DFT results

## Nb$_4$V$_2$C$_3$(110) in C2/m, 9.0 Å film
GGA-PBE results
calculated E$_{gap}$: 0.00 eV

## W$_2$GeSi$_3$(010) in Amm2, 4.6 Å film
GGA-PBE results
calculated E$_{gap}$: 0.00 eV